First-principles data

HoMnO3 [P63cm]
functional: r2SCAN+rVV10
remark: 4f moments left out
magnetic moment: 0.27 Bohr magnetons per atom

Cr5Ge3 [I4/mcm, #140]
functional: PBE+D3
remark: in its own antiferromagnetic order
magnetic moment: 0.00 Bohr magnetons per atom